DFT results

## a-SiO2 with a surface OH coverage of 4.1 per nm², reaction Ru(tmm)(CO)3 → Ru(tmm)(CO)2* + CO (Ru(tmm)(CO)3 = tricarbonyl(trimethylenemethane)ruthenium) at a full inhibitor layer of tris(dimethylamino)(methyl)silane (bound by SiMe(NMe2)3 + H* → SiC5H15N2* + C2H7N; 1.4 per nm²), less one molecule per cell,, in-plane cell area 1.45 nm², pressure of the gas 10 Pa
transition-state theory on optB88-vdW//r2SCAN+rVV10 results
remark: not checked against measurements; an unconfirmed saddle; one patch of a glass that a learned potential made; the slab has a lower form; with estimated vibrations
lg(k/s⁻¹) for the reaction starting from the adsorbed state, 250 °C: -5.1